Relaxed structures from a DFT study of these cases:
- tris(acetylacetonato)ruthenium adsorbed on a full inhibitor layer of acetic acid (bound by AcOH → C2H3O2* + ½ H2; 7.6 per nm²) on bare Ru(0001)
- the reaction Ru(acac)3 → C15H20O6Ru* + H* (by C-H scission; Ru(acac)3 = tris(acetylacetonato)ruthenium) at a full inhibitor layer of acetic acid (bound by AcOH → C2H3O2* + ½ H2; 7.6 per nm²) on bare Ru(0001)
- the reaction Ru(acac)3 → Ru(acac)2* + acac* (Ru(acac)3 = tris(acetylacetonato)ruthenium) at a full inhibitor layer of acetic acid (bound by AcOH → C2H3O2* + ½ H2; 7.6 per nm²) on bare Ru(0001)
- the reaction [C2H3O2]* + Ru(acac)3 → acac* + [C2H3O2]Ru(acac)2* (Ru(acac)3 = tris(acetylacetonato)ruthenium) at a full inhibitor layer of acetic acid (bound by AcOH → C2H3O2* + ½ H2; 7.6 per nm²) on bare Ru(0001)
- tris(acetylacetonato)ruthenium adsorbed on a full inhibitor layer of acetic acid (bound by AcOH → C2H3O2* + ½ H2; 7.6 per nm²), less one molecule per cell, on bare Ru(0001)
- the reaction Ru(acac)3 → C15H20O6Ru* + H* (by C-H scission; Ru(acac)3 = tris(acetylacetonato)ruthenium) at a full inhibitor layer of acetic acid (bound by AcOH → C2H3O2* + ½ H2; 7.6 per nm²), less one molecule per cell, on bare Ru(0001)
- the reaction [C2H3O2]* + Ru(acac)3 → acac* + [C2H3O2]Ru(acac)2* (Ru(acac)3 = tris(acetylacetonato)ruthenium) at a full inhibitor layer of acetic acid (bound by AcOH → C2H3O2* + ½ H2; 7.6 per nm²), less one molecule per cell, on bare Ru(0001)
- the reaction Ru(acac)3 → Ru(acac)2* + acac* (Ru(acac)3 = tris(acetylacetonato)ruthenium) at a full inhibitor layer of acetic acid (bound by AcOH → C2H3O2* + ½ H2; 7.6 per nm²), less one molecule per cell, on bare Ru(0001)

They can include metastable forms and reference structures, such as a clean host or a free molecule. Learned potentials proposed many of the starting structures, and made any amorphous part.

A slab (C39H57O30Ru101, net moment 0.8 μB), relaxed in r2SCAN+rVV10 with the first 50 atoms held:
227
Lattice="13.485 0 0 -6.7425 11.6784 0 0 0 32.5" pbc="T T F"
Ru 0 1.557 6
Ru 2.697 1.557 6
Ru 5.394 1.557 6
Ru 8.091 1.557 6
Ru 10.788 1.557 6
Ru -1.349 3.893 6
Ru 1.348 3.893 6
Ru 4.045 3.893 6
Ru 6.742 3.893 6
Ru 9.439 3.893 6
Ru -2.697 6.229 6
Ru 0 6.229 6
Ru 2.697 6.229 6
Ru 5.394 6.229 6
Ru 8.091 6.229 6
Ru -4.046 8.564 6
Ru -1.349 8.564 6
Ru 1.348 8.564 6
Ru 4.045 8.564 6
Ru 6.742 8.564 6
Ru -5.394 10.9 6
Ru -2.697 10.9 6
Ru 0 10.9 6
Ru 2.697 10.9 6
Ru 5.394 10.9 6
Ru 1.348 0.779 8.126
Ru 4.045 0.779 8.126
Ru 6.742 0.779 8.126
Ru 9.439 0.779 8.126
Ru 12.136 0.779 8.126
Ru 0 3.114 8.126
Ru 2.697 3.114 8.126
Ru 5.394 3.114 8.126
Ru 8.091 3.114 8.126
Ru 10.788 3.114 8.126
Ru -1.349 5.45 8.126
Ru 1.348 5.45 8.126
Ru 4.045 5.45 8.126
Ru 6.742 5.45 8.126
Ru 9.439 5.45 8.126
Ru -2.697 7.786 8.126
Ru 0 7.786 8.126
Ru 2.697 7.786 8.126
Ru 5.394 7.786 8.126
Ru 8.091 7.786 8.126
Ru -4.046 10.121 8.126
Ru -1.349 10.121 8.126
Ru 1.348 10.121 8.126
Ru 4.045 10.121 8.126
Ru 6.742 10.121 8.126
Ru 0.003 1.561 10.249
Ru 4.049 3.888 10.248
Ru -2.703 6.229 10.25
Ru 2.688 6.224 10.242
Ru 5.388 6.223 10.248
Ru 1.35 8.566 10.25
Ru 4.045 8.569 10.243
Ru 2.701 1.552 10.256
Ru 5.4 1.555 10.258
Ru 8.089 1.557 10.256
Ru 10.793 1.561 10.26
Ru -1.348 3.893 10.257
Ru 1.351 3.895 10.253
Ru 6.748 3.894 10.261
Ru 9.442 3.887 10.266
Ru -0.004 6.23 10.251
Ru 8.091 6.222 10.252
Ru -4.044 8.558 10.252
Ru -1.349 8.567 10.256
Ru 6.748 8.566 10.25
Ru -5.403 10.896 10.259
Ru -2.695 10.898 10.259
Ru -0.005 10.899 10.259
Ru 2.696 10.904 10.255
Ru 5.399 10.908 10.251
Ru 5.392 7.782 12.235
Ru 1.352 0.748 12.288
Ru 4.074 0.792 12.296
Ru 6.775 0.751 12.301
Ru 9.483 0.796 12.301
Ru 12.14 0.779 12.296
Ru 0.037 3.112 12.295
Ru 2.678 3.118 12.293
Ru 5.394 3.09 12.293
Ru 8.098 3.124 12.305
Ru 10.823 3.141 12.309
Ru -1.369 5.445 12.285
Ru 4.038 5.444 12.272
Ru 9.401 5.442 12.303
Ru 1.336 5.481 12.292
Ru 6.684 5.472 12.305
Ru -2.692 7.794 12.295
Ru 0.024 7.774 12.287
Ru 2.734 7.802 12.279
Ru 8.083 7.785 12.281
Ru -4.064 10.143 12.296
Ru -1.367 10.094 12.309
Ru 1.337 10.134 12.291
Ru 4.045 10.105 12.279
Ru 6.726 10.076 12.304
O 1.402 0.57 14.344
O 11.997 0.762 14.343
O -1.445 5.328 14.336
O 4.108 5.454 14.32
O 0.186 7.642 14.34
O -2.63 7.947 14.342
O 7.954 7.85 14.331
O 4.018 9.925 14.348
O 6.954 0.566 14.359
O 4.228 0.942 14.363
O 9.753 0.854 14.357
O 5.338 2.891 14.353
O 0.258 3.095 14.352
O 2.498 3.137 14.359
O 8.132 3.321 14.357
O 11.009 3.342 14.39
O 9.149 5.326 14.358
O 6.34 5.611 14.413
O 1.304 5.7 14.354
O 3.01 7.929 14.357
O 6.653 9.681 14.385
O -1.483 9.881 14.374
O -4.161 10.347 14.375
O 1.279 10.275 14.356
C 10.883 0.842 14.928
C 4.844 1.885 14.929
C 1.376 3.098 14.935
C -1.935 4.339 14.944
C 8.561 4.362 14.927
C 5.199 5.488 14.944
C 0.805 6.709 14.919
C 7.268 8.717 14.929
C -2.081 8.917 14.93
C 3.549 8.916 14.931
C -4.73 11.322 14.939
C 0.783 11.281 14.935
C 10.899 0.914 16.424
C 5.018 1.804 16.418
C 1.367 3.09 16.435
C -1.883 4.407 16.44
C 8.373 4.435 16.412
C 5.092 5.369 16.439
C 0.936 6.814 16.409
C 7.133 8.544 16.415
C -2.122 8.902 16.431
C 3.673 8.861 16.429
C 0.872 11.312 16.431
C -4.691 11.398 16.436
H 7.364 4.109 16.649
H 6.353 7.804 16.594
H 2.865 0.386 16.719
H 5.011 0.764 16.74
H 5.963 2.267 16.69
H 5.14 4.309 16.687
H 1.837 6.305 16.746
H 0.964 7.862 16.701
H 1.853 10.969 16.745
H 1.12 0.144 16.804
H 7.448 0.638 16.805
H 11.83 1.355 16.772
H 10.049 1.487 16.792
H 0.454 2.637 16.815
H 2.233 2.56 16.819
H 1.422 4.123 16.785
H -0.851 4.537 16.756
H -2.445 5.287 16.755
H 8.536 5.451 16.769
H 4.123 5.738 16.77
H 3.856 7.839 16.754
H 8.061 8.154 16.831
H -2.965 8.304 16.774
H -1.2 8.446 16.797
H 4.475 9.513 16.763
H -2.186 9.918 16.819
H 0.119 10.638 16.846
H 4.084 11.584 16.832
H 4.212 2.34 16.922
H 11.2 3.521 16.921
H 9.067 3.76 16.912
H 0.067 6.351 16.877
H 2.736 9.186 16.879
H 6.844 9.473 16.897
H -4.507 10.423 16.878
H 5.906 5.872 16.955
H 6.133 11.356 18.052
H 7.638 2.352 18.232
H -1.775 6.473 18.477
C 6.222 11.025 19.086
H 7.158 10.485 19.223
H 6.525 1.511 19.339
C 7.303 2.269 19.266
H -0.226 6.19 19.261
H 5.389 10.34 19.273
C -1.267 6.458 19.445
H 6.884 3.24 19.543
O 11.878 1.321 19.722
H -1.32 7.456 19.877
C 12.837 0.521 20.012
O 9.481 2.751 19.961
O -1.612 4.218 20.044
C 8.487 1.967 20.139
C -1.903 5.421 20.328
H 7.495 0.338 21.048
C 8.417 0.904 21.045
C 0.235 0.65 21.081
Ru 11.148 2.623 21.06
H -5.717 11.593 21.151
C -2.734 5.847 21.377
H -2.887 6.913 21.47
C 9.403 0.492 21.953
O 10.54 1.041 22.121
C 0.228 1.668 22.052
O -0.647 2.58 22.153
O 10.277 3.771 22.442
C 10.166 5.041 22.354
H 3.179 10.231 22.663
H 1.428 10.538 22.663
C 2.405 10.982 22.837
H 2.061 0.937 22.94
H 1.839 2.7 22.986
C 1.333 1.736 23.066
H 9.237 6.74 23.318
C 9.353 5.667 23.45
H 8.37 5.194 23.483
H 2.485 11.285 23.883
H 0.904 1.682 24.068
H 9.833 5.472 24.411

A slab (C39H57O30Ru101, net moment 0.9 μB), relaxed in r2SCAN+rVV10 with the first 50 atoms held:
227
Lattice="13.485 0 0 -6.7425 11.6784 0 0 0 32.5" pbc="T T F"
Ru 0 1.557 6
Ru 2.697 1.557 6
Ru 5.394 1.557 6
Ru 8.091 1.557 6
Ru 10.788 1.557 6
Ru -1.349 3.893 6
Ru 1.348 3.893 6
Ru 4.045 3.893 6
Ru 6.742 3.893 6
Ru 9.439 3.893 6
Ru -2.697 6.229 6
Ru 0 6.229 6
Ru 2.697 6.229 6
Ru 5.394 6.229 6
Ru 8.091 6.229 6
Ru -4.046 8.564 6
Ru -1.349 8.564 6
Ru 1.348 8.564 6
Ru 4.045 8.564 6
Ru 6.742 8.564 6
Ru -5.394 10.9 6
Ru -2.697 10.9 6
Ru 0 10.9 6
Ru 2.697 10.9 6
Ru 5.394 10.9 6
Ru 1.348 0.779 8.126
Ru 4.045 0.779 8.126
Ru 6.742 0.779 8.126
Ru 9.439 0.779 8.126
Ru 12.136 0.779 8.126
Ru 0 3.114 8.126
Ru 2.697 3.114 8.126
Ru 5.394 3.114 8.126
Ru 8.091 3.114 8.126
Ru 10.788 3.114 8.126
Ru -1.349 5.45 8.126
Ru 1.348 5.45 8.126
Ru 4.045 5.45 8.126
Ru 6.742 5.45 8.126
Ru 9.439 5.45 8.126
Ru -2.697 7.786 8.126
Ru 0 7.786 8.126
Ru 2.697 7.786 8.126
Ru 5.394 7.786 8.126
Ru 8.091 7.786 8.126
Ru -4.046 10.121 8.126
Ru -1.349 10.121 8.126
Ru 1.348 10.121 8.126
Ru 4.045 10.121 8.126
Ru 6.742 10.121 8.126
Ru 0.002 1.564 10.246
Ru 2.691 6.227 10.248
Ru -4.04 8.556 10.246
Ru -5.395 10.901 10.246
Ru 5.392 10.907 10.241
Ru 2.699 1.557 10.254
Ru 5.398 1.553 10.258
Ru 8.089 1.554 10.257
Ru 10.79 1.562 10.261
Ru -1.349 3.892 10.258
Ru 1.35 3.897 10.254
Ru 4.051 3.891 10.251
Ru 6.744 3.89 10.261
Ru 9.439 3.888 10.268
Ru -2.706 6.226 10.252
Ru -0.003 6.23 10.252
Ru 5.389 6.234 10.261
Ru 8.088 6.222 10.26
Ru -1.347 8.562 10.254
Ru 1.353 8.564 10.251
Ru 4.051 8.562 10.254
Ru 6.746 8.559 10.252
Ru -2.699 10.896 10.253
Ru -0.006 10.9 10.255
Ru 2.698 10.904 10.254
Ru 6.731 10.127 12.244
Ru 6.768 0.748 12.304
Ru 1.348 0.75 12.284
Ru 4.058 0.78 12.292
Ru 9.481 0.792 12.309
Ru 12.136 0.777 12.288
Ru 0.035 3.113 12.294
Ru 2.679 3.124 12.29
Ru 5.388 3.074 12.299
Ru 8.097 3.112 12.299
Ru 10.82 3.141 12.312
Ru -1.371 5.444 12.285
Ru 4.042 5.449 12.279
Ru 6.686 5.441 12.313
Ru 9.396 5.434 12.319
Ru 1.336 5.482 12.297
Ru -2.692 7.791 12.292
Ru 0.026 7.772 12.29
Ru 2.734 7.808 12.292
Ru 5.443 7.81 12.301
Ru 8.092 7.783 12.282
Ru -4.082 10.131 12.282
Ru -1.374 10.093 12.296
Ru 1.334 10.136 12.283
Ru 4.048 10.109 12.283
O 11.999 0.743 14.34
O 8.151 3.243 14.338
O -1.455 5.334 14.334
O 4.122 5.459 14.316
O 0.164 7.638 14.347
O 8.007 7.831 14.339
O -2.63 7.945 14.335
O 3.996 9.962 14.344
O 1.247 10.26 14.337
O 1.328 0.521 14.354
O 6.91 0.544 14.369
O 4.156 0.898 14.358
O 9.755 0.852 14.373
O 5.293 2.833 14.36
O 0.252 3.097 14.353
O 2.492 3.137 14.356
O 11.02 3.338 14.398
O 9.126 5.269 14.392
O 6.359 5.389 14.415
O 1.296 5.704 14.362
O 2.937 7.99 14.362
O 5.778 8.025 14.394
O -1.525 9.903 14.354
O -4.302 10.257 14.358
C 10.887 0.83 14.933
C 4.751 1.85 14.932
C 1.37 3.112 14.931
C -1.937 4.345 14.948
C 8.561 4.276 14.936
C 5.211 5.391 14.942
C 0.783 6.707 14.929
C 6.917 7.969 14.944
C -2.11 8.934 14.917
C 3.491 8.966 14.931
C -4.858 11.229 14.935
C 0.696 11.227 14.931
C 10.931 0.897 16.431
C 4.811 1.817 16.431
C 1.379 3.098 16.431
C 8.371 4.277 16.425
C -1.888 4.432 16.444
C 5.068 5.328 16.436
C 0.905 6.809 16.421
C 6.983 8.142 16.436
C -2.18 8.942 16.413
C 3.562 8.961 16.43
C -4.896 11.226 16.436
C 0.697 11.177 16.428
H 7.4 3.84 16.645
H 4.584 4.386 16.686
H 1.019 7.854 16.702
H -3.13 8.516 16.725
H 6.847 9.201 16.662
H 6.638 0.103 16.833
H 2.577 0.268 16.804
H 4.694 0.797 16.791
H 11.879 1.32 16.757
H 10.103 1.493 16.816
H 1.954 2.243 16.777
H 5.756 2.235 16.769
H 4.001 2.424 16.838
H 0.369 3.031 16.825
H 1.864 4.004 16.796
H -0.871 4.652 16.752
H -2.509 5.272 16.756
H 8.437 5.286 16.828
H 4.399 6.127 16.755
H 1.757 6.231 16.773
H 7.956 7.823 16.806
H 3.463 7.952 16.818
H -1.379 8.31 16.801
H 4.502 9.4 16.754
H 2.746 9.566 16.828
H -2.059 9.951 16.802
H 0.595 10.146 16.761
H -4.644 10.247 16.831
H -5.883 11.541 16.773
H 1.646 11.577 16.79
H 4.105 11.566 16.837
H 11.261 3.526 16.938
H 9.127 3.655 16.905
H -0.003 6.428 16.89
H 6.185 7.598 16.932
H 6.018 5.4 16.955
H 7.513 1.876 18.119
H -3.585 6.696 18.079
H 0.327 1.368 18.342
H -2.197 7.284 18.976
H 12.935 0.069 19.133
C 7.169 1.767 19.148
C -3.261 7.058 19.059
H 6.617 0.835 19.251
C 0.146 0.894 19.308
H -3.812 7.967 19.294
H 6.497 2.607 19.351
H 1.087 0.504 19.693
O 11.847 2.305 19.849
O 9.089 2.87 19.876
O -2.666 4.996 19.984
C 8.351 1.845 20.069
C 10.016 5.975 20.076
C -0.487 1.891 20.233
H 7.835 0.037 21.032
C 8.55 0.848 21.029
C 8.996 6.124 21.031
H 8.412 7.033 20.978
Ru 10.62 3.312 21.075
C 0.199 2.301 21.374
H 1.178 1.872 21.534
C 9.567 0.782 21.992
C 8.717 5.26 22.09
O 10.482 1.649 22.178
C -0.223 3.28 22.293
O -1.348 3.859 22.282
O 9.308 4.15 22.326
H 2.108 10.551 22.718
H 7.129 6.532 22.821
H 3.863 10.81 22.85
C 2.883 11.285 22.927
H 1.126 4.723 23.083
C 7.666 5.627 23.097
H 6.962 4.8 23.206
C 0.726 3.744 23.361
H 1.56 3.058 23.497
H 2.779 11.636 23.955
H 8.138 5.775 24.07
H 0.188 3.868 24.3

A slab (C39H57O30Ru101, net moment 1.7 μB), relaxed in r2SCAN+rVV10 with the first 50 atoms held:
227
Lattice="13.485 0 0 -6.7425 11.6784 0 0 0 32.5" pbc="T T F"
Ru 0 1.557 6
Ru 2.697 1.557 6
Ru 5.394 1.557 6
Ru 8.091 1.557 6
Ru 10.788 1.557 6
Ru -1.349 3.893 6
Ru 1.348 3.893 6
Ru 4.045 3.893 6
Ru 6.742 3.893 6
Ru 9.439 3.893 6
Ru -2.697 6.229 6
Ru 0 6.229 6
Ru 2.697 6.229 6
Ru 5.394 6.229 6
Ru 8.091 6.229 6
Ru -4.046 8.564 6
Ru -1.349 8.564 6
Ru 1.348 8.564 6
Ru 4.045 8.564 6
Ru 6.742 8.564 6
Ru -5.394 10.9 6
Ru -2.697 10.9 6
Ru 0 10.9 6
Ru 2.697 10.9 6
Ru 5.394 10.9 6
Ru 1.348 0.779 8.126
Ru 4.045 0.779 8.126
Ru 6.742 0.779 8.126
Ru 9.439 0.779 8.126
Ru 12.136 0.779 8.126
Ru 0 3.114 8.126
Ru 2.697 3.114 8.126
Ru 5.394 3.114 8.126
Ru 8.091 3.114 8.126
Ru 10.788 3.114 8.126
Ru -1.349 5.45 8.126
Ru 1.348 5.45 8.126
Ru 4.045 5.45 8.126
Ru 6.742 5.45 8.126
Ru 9.439 5.45 8.126
Ru -2.697 7.786 8.126
Ru 0 7.786 8.126
Ru 2.697 7.786 8.126
Ru 5.394 7.786 8.126
Ru 8.091 7.786 8.126
Ru -4.046 10.121 8.126
Ru -1.349 10.121 8.126
Ru 1.348 10.121 8.126
Ru 4.045 10.121 8.126
Ru 6.742 10.121 8.126
Ru 0.001 1.562 10.246
Ru 4.049 3.891 10.25
Ru -2.707 6.227 10.249
Ru 2.691 6.228 10.247
Ru -4.039 8.556 10.243
Ru 6.743 8.552 10.241
Ru -5.388 10.903 10.237
Ru 2.701 1.559 10.253
Ru 5.396 1.554 10.256
Ru 8.088 1.556 10.253
Ru 10.79 1.558 10.26
Ru -1.349 3.894 10.251
Ru 1.351 3.897 10.253
Ru 6.743 3.89 10.259
Ru 9.439 3.887 10.263
Ru -0.003 6.231 10.252
Ru 5.387 6.233 10.258
Ru 8.089 6.22 10.254
Ru -1.348 8.564 10.256
Ru 1.352 8.565 10.25
Ru 4.05 8.565 10.257
Ru -2.695 10.896 10.253
Ru -0.005 10.898 10.255
Ru 2.698 10.904 10.258
Ru 5.399 10.903 10.253
Ru 6.765 0.749 12.296
Ru 1.352 0.755 12.279
Ru 4.061 0.78 12.29
Ru 9.472 0.8 12.305
Ru 12.133 0.835 12.329
Ru 0.035 3.114 12.286
Ru 2.676 3.125 12.296
Ru 5.386 3.076 12.297
Ru 8.096 3.117 12.297
Ru 10.818 3.144 12.301
Ru -1.373 5.446 12.28
Ru 4.04 5.447 12.278
Ru 6.686 5.441 12.306
Ru 9.393 5.437 12.312
Ru 1.334 5.481 12.297
Ru -2.694 7.79 12.291
Ru 0.023 7.772 12.291
Ru 2.73 7.803 12.292
Ru 5.435 7.804 12.296
Ru 8.088 7.783 12.278
Ru -4.08 10.135 12.283
Ru -1.375 10.093 12.306
Ru 1.328 10.139 12.291
Ru 4 10.088 12.325
Ru 6.813 10.08 12.253
H 5.471 10.838 13.06
O 1.332 0.541 14.342
O 6.917 0.58 14.349
O 0.239 3.099 14.331
O 8.146 3.265 14.339
O -1.452 5.336 14.328
O 4.127 5.453 14.317
O 0.151 7.628 14.344
O -2.646 7.936 14.332
O 7.977 7.853 14.338
O 4.175 0.898 14.356
O 9.717 0.873 14.359
O 11.963 0.883 14.401
O 5.3 2.837 14.356
O 2.476 3.121 14.364
O 10.991 3.359 14.373
O 9.122 5.291 14.377
O 6.364 5.396 14.398
O 1.284 5.694 14.356
O 2.902 7.948 14.362
O 5.744 8.021 14.381
O -1.541 9.892 14.368
O 3.897 9.948 14.401
O -4.309 10.274 14.367
O 1.218 10.28 14.355
C 4.793 1.836 14.929
C 1.348 3.074 14.93
C -1.938 4.343 14.934
C 8.559 4.302 14.928
C 5.22 5.39 14.935
C 0.765 6.692 14.926
C 6.883 8.002 14.936
C -2.129 8.921 14.923
C -4.838 11.266 14.939
C 0.737 11.292 14.932
C 10.831 0.9 14.959
C 3.433 8.92 14.963
C 4.937 1.748 16.421
C 1.306 3.02 16.425
C 8.383 4.32 16.419
C -1.866 4.387 16.427
C 5.106 5.294 16.427
C 0.866 6.776 16.42
C 6.936 8.248 16.416
C -2.199 8.914 16.421
C -4.805 11.328 16.435
C 0.823 11.335 16.428
C 10.812 0.929 16.453
C 3.523 8.85 16.458
H 6.786 9.317 16.581
H 2.814 0.229 16.728
H 4.961 0.705 16.729
H 5.852 2.247 16.733
H 7.406 3.909 16.658
H 4.885 4.257 16.674
H -0.831 4.497 16.737
H 0.902 7.819 16.724
H -3.064 8.338 16.745
H 1.803 10.992 16.745
H 1.058 0.169 16.81
H 7.403 0.666 16.793
H 9.941 1.475 16.813
H 0.4 2.53 16.776
H 2.176 2.503 16.818
H 1.315 4.04 16.812
H -2.413 5.267 16.766
H 8.483 5.333 16.806
H 4.262 5.893 16.764
H 1.752 6.251 16.771
H 3.703 7.823 16.768
H 7.906 7.958 16.814
H -1.296 8.435 16.805
H 4.314 9.499 16.827
H -2.247 9.93 16.808
H 0.069 10.664 16.846
H 4.006 11.585 16.827
H 11.727 1.361 16.85
H 4.091 2.237 16.906
H 11.219 3.497 16.897
H 9.135 3.682 16.883
H 6.019 5.589 16.934
H -0.017 6.319 16.87
H 6.132 7.731 16.932
H 2.577 9.165 16.896
H -4.717 10.336 16.87
H 6.406 11.033 18.083
H 2.969 4.339 18.302
H -2.136 6.759 18.48
H 9.952 5.76 18.881
C 5.726 10.924 18.914
H 4.212 3.4 19.173
H 5.357 9.941 19.169
O 12.564 1.541 19.302
C 3.283 3.959 19.273
C -2.722 6.351 19.307
C 12.097 0.343 19.651
O 1.007 3.599 19.716
O -1.737 4.268 19.763
C 2.185 3.138 19.89
H 3.474 4.824 19.915
H -3.128 7.187 19.875
C -1.843 5.473 20.156
H 3.565 1.705 20.613
C 2.523 1.996 20.625
C 11.177 0.184 20.744
Ru -0.597 2.878 20.699
H 3.98 10.884 20.839
C -1.226 6.044 21.278
C 1.672 1.237 21.438
H -1.431 7.089 21.462
C 10.804 1.139 21.663
O 0.439 1.477 21.661
O 11.306 2.332 21.743
H -5.068 10.825 21.8
H -3.47 11.579 22.013
C 2.203 0.033 22.16
O -0.111 4.151 22.189
C -0.424 5.385 22.213
H 8.93 1.578 22.58
H 2.602 11.529 22.592
C 9.745 0.858 22.688
H 1.987 0.124 23.225
H 1.206 6.04 23.413
C 0.119 6.142 23.391
H -0.148 7.196 23.367
H 10.158 0.99 23.689
H -0.261 5.693 24.31

A slab (C39H57O30Ru101, net moment 1.7 μB), relaxed in r2SCAN+rVV10 with the first 50 atoms held:
227
Lattice="13.485 0 0 -6.7425 11.6784 0 0 0 32.5" pbc="T T F"
Ru 0 1.557 6
Ru 2.697 1.557 6
Ru 5.394 1.557 6
Ru 8.091 1.557 6
Ru 10.788 1.557 6
Ru -1.349 3.893 6
Ru 1.348 3.893 6
Ru 4.045 3.893 6
Ru 6.742 3.893 6
Ru 9.439 3.893 6
Ru -2.697 6.229 6
Ru 0 6.229 6
Ru 2.697 6.229 6
Ru 5.394 6.229 6
Ru 8.091 6.229 6
Ru -4.046 8.564 6
Ru -1.349 8.564 6
Ru 1.348 8.564 6
Ru 4.045 8.564 6
Ru 6.742 8.564 6
Ru -5.394 10.9 6
Ru -2.697 10.9 6
Ru 0 10.9 6
Ru 2.697 10.9 6
Ru 5.394 10.9 6
Ru 1.348 0.779 8.126
Ru 4.045 0.779 8.126
Ru 6.742 0.779 8.126
Ru 9.439 0.779 8.126
Ru 12.136 0.779 8.126
Ru 0 3.114 8.126
Ru 2.697 3.114 8.126
Ru 5.394 3.114 8.126
Ru 8.091 3.114 8.126
Ru 10.788 3.114 8.126
Ru -1.349 5.45 8.126
Ru 1.348 5.45 8.126
Ru 4.045 5.45 8.126
Ru 6.742 5.45 8.126
Ru 9.439 5.45 8.126
Ru -2.697 7.786 8.126
Ru 0 7.786 8.126
Ru 2.697 7.786 8.126
Ru 5.394 7.786 8.126
Ru 8.091 7.786 8.126
Ru -4.046 10.121 8.126
Ru -1.349 10.121 8.126
Ru 1.348 10.121 8.126
Ru 4.045 10.121 8.126
Ru 6.742 10.121 8.126
Ru 0 1.562 10.246
Ru 4.049 3.891 10.25
Ru -2.707 6.227 10.249
Ru 2.691 6.228 10.248
Ru -4.039 8.557 10.243
Ru 6.743 8.552 10.241
Ru -5.388 10.903 10.237
Ru 2.701 1.559 10.253
Ru 5.396 1.554 10.256
Ru 8.087 1.556 10.253
Ru 10.79 1.557 10.26
Ru -1.349 3.894 10.251
Ru 1.351 3.897 10.252
Ru 6.743 3.89 10.259
Ru 9.438 3.887 10.263
Ru -0.003 6.231 10.251
Ru 5.387 6.233 10.258
Ru 8.089 6.22 10.254
Ru -1.348 8.565 10.256
Ru 1.352 8.565 10.25
Ru 4.05 8.565 10.257
Ru -2.695 10.896 10.253
Ru -0.005 10.898 10.256
Ru 2.698 10.904 10.258
Ru 5.399 10.903 10.253
Ru 6.765 0.749 12.296
Ru 1.352 0.755 12.279
Ru 4.061 0.78 12.291
Ru 9.471 0.801 12.305
Ru 12.133 0.835 12.329
Ru 0.035 3.114 12.286
Ru 2.676 3.124 12.296
Ru 5.386 3.076 12.297
Ru 8.095 3.117 12.298
Ru 10.817 3.145 12.301
Ru -1.373 5.447 12.28
Ru 4.039 5.447 12.278
Ru 6.685 5.441 12.305
Ru 9.393 5.437 12.312
Ru 1.334 5.481 12.297
Ru -2.694 7.79 12.291
Ru 0.023 7.772 12.291
Ru 2.73 7.803 12.292
Ru 5.435 7.804 12.296
Ru 8.087 7.783 12.277
Ru -4.08 10.135 12.284
Ru -1.375 10.093 12.306
Ru 1.328 10.139 12.291
Ru 4 10.088 12.325
Ru 6.813 10.08 12.253
H 5.471 10.839 13.06
O 1.332 0.542 14.342
O 6.917 0.58 14.349
O 0.238 3.099 14.33
O 8.146 3.267 14.34
O -1.452 5.337 14.328
O 4.128 5.453 14.318
O 0.151 7.628 14.344
O -2.647 7.935 14.332
O 7.977 7.853 14.338
O 4.174 0.898 14.356
O 9.716 0.874 14.359
O 11.961 0.883 14.401
O 5.3 2.838 14.357
O 2.475 3.12 14.364
O 10.991 3.36 14.372
O 9.123 5.292 14.376
O 6.365 5.397 14.396
O 1.284 5.694 14.356
O 2.902 7.948 14.363
O 5.745 8.021 14.381
O -1.541 9.892 14.369
O 3.897 9.948 14.401
O -4.309 10.275 14.368
O 1.219 10.28 14.355
C 4.792 1.837 14.93
C 1.347 3.074 14.929
C -1.938 4.343 14.934
C 8.559 4.303 14.928
C 5.222 5.391 14.934
C 0.765 6.692 14.926
C 6.884 8.005 14.935
C -2.129 8.92 14.924
C -4.839 11.267 14.939
C 0.737 11.291 14.932
C 10.83 0.9 14.96
C 3.433 8.921 14.963
C 4.935 1.75 16.422
C 1.303 3.018 16.424
C 8.384 4.322 16.419
C -1.868 4.388 16.427
C 5.112 5.299 16.427
C 0.866 6.777 16.42
C 6.938 8.258 16.413
C -2.201 8.914 16.422
C -4.807 11.33 16.436
C 0.823 11.333 16.428
C 10.81 0.93 16.454
C 3.527 8.849 16.458
H 6.789 9.328 16.573
H 2.796 0.252 16.729
H 4.948 0.707 16.732
H 5.856 2.24 16.733
H 7.405 3.915 16.659
H 4.912 4.259 16.677
H -0.833 4.497 16.738
H 0.901 7.821 16.723
H -3.069 8.339 16.743
H 1.803 10.991 16.746
H 1.044 0.152 16.808
H 7.401 0.663 16.794
H 9.937 1.472 16.814
H 0.4 2.522 16.774
H 2.176 2.508 16.818
H 1.304 4.038 16.812
H -2.415 5.267 16.765
H 8.487 5.335 16.805
H 4.258 5.884 16.763
H 1.753 6.253 16.771
H 3.715 7.824 16.767
H 7.908 7.97 16.813
H -1.3 8.434 16.808
H 4.313 9.504 16.825
H -2.25 9.931 16.808
H 0.069 10.662 16.846
H 4.008 11.586 16.828
H 11.724 1.364 16.851
H 4.095 2.25 16.906
H 11.216 3.497 16.896
H 9.132 3.681 16.883
H 6.021 5.612 16.93
H -0.016 6.32 16.871
H 6.134 7.744 16.933
H 2.579 9.158 16.898
H -4.699 10.341 16.872
H 6.386 11.023 18.068
H 2.977 4.349 18.259
H -2.129 6.761 18.468
H 9.974 5.748 18.89
C 5.717 10.916 18.908
H 4.234 3.47 19.171
C 3.287 4.004 19.244
H 5.344 9.934 19.164
O 12.576 1.531 19.299
C -2.698 6.343 19.303
C 12.106 0.335 19.653
O 1.018 3.598 19.679
O -1.725 4.255 19.767
C 2.205 3.166 19.866
H 3.443 4.891 19.865
H -3.099 7.174 19.882
C -1.796 5.47 20.133
H 3.612 1.768 20.604
C 2.565 2.038 20.611
Ru -0.567 2.871 20.689
C 11.204 0.177 20.76
H 4.005 10.879 20.86
C -1.122 6.057 21.214
C 1.725 1.259 21.417
H -1.289 7.114 21.371
O 0.488 1.476 21.639
C 10.85 1.132 21.688
O 11.354 2.323 21.759
H -4.999 10.85 21.788
H -3.4 11.611 21.963
C 2.276 0.061 22.133
C -0.313 5.403 22.145
O -0.048 4.156 22.157
H 8.99 1.563 22.638
H 2.671 11.517 22.646
C 9.81 0.848 22.732
H 2.085 0.154 23.203
H 1.387 6.064 23.234
H 0.049 7.237 23.234
C 0.302 6.18 23.272
H 10.242 0.984 23.726
H -0.028 5.761 24.223
